compound & symmetry & system & method & nearest-neighbour Zn–Te distance, charge state -1 [Å] & Zn off-site displacement, q = -1 [Å] \\
\hline
rhombohedral bismuth(III) telluride & R-3m & point defect Zn_Bi & DD-RSH-CAM & 2.64 & 1.18 \\